Q: What does DFT (PBEsol) give for Zn3Hg3Se2S4 (Cm)?
A: The electron effective mass is 0.05 m_e.

Q: What does DFT (LDA) give for YVS4 (P-1) (remark: doubtful)?
A: The electron effective mass is 1.48 m_e.